DFT results

We ran ωB97X-D3(BJ) on an intermediate of the gas-phase reaction Ru(EtCp)(dmpd) + Si(NH2)4 → Ru(dmpd)(NH2) + Si(NH2)3(cyclo[C(CH2CH3)CHCHCHCH]) (singlet, with both the old and the new bonds; second reactant: a molecular model of an amino group; surface modeled: silicon nitride; dmpd: 2,4-dimethylpentadienyl) and found that its Ru-C distance (bond that the reaction breaks) is 2.21 Å, its Ru-C Mayer bond order (bond that the reaction breaks) is 1.15, its Si-N distance (bond that the reaction breaks) is 1.95 Å, its Si-N Mayer bond order (bond that the reaction breaks) is 0.77, its Ru-N distance (bond that the reaction forms) is 2.09 Å and its Ru-N Mayer bond order (bond that the reaction forms) is 0.56.
When the transition state of the gas-phase ligand exchange Ru(CH3)Cp(CO)2 + Al(CH3)3 → Ru(CH3)2(CO)2 + Al(CH3)2Cp (singlet PES, step 1/2) is calculated with ωB97X-D3(BJ), the Ru-C distance (bond that the reaction breaks) is 2.32 Å, the Ru-C Mayer bond order (bond that the reaction breaks) is 1.15, the Al-C distance (bond that the reaction breaks) is 2.00 Å, the Al-C Mayer bond order (bond that the reaction breaks) is 0.93, the Ru-C distance (bond that the reaction forms) is 2.80 Å and the Ru-C Mayer bond order (bond that the reaction forms) is 0.15.
When the gas-phase insertion Ru(CH3)Cp(CO)2 + SiCl2 → Ru(SiCl2CH3)Cp(CO)2 is calculated with ωB97X-D3(BJ), the Ru-C distance (reacting bond in the first reactant) is 2.12 Å, the Ru-C Mayer bond order (reacting bond in the first reactant) is 0.94 and the Hirshfeld charge on the Ru in the first reactant is 0.33 e.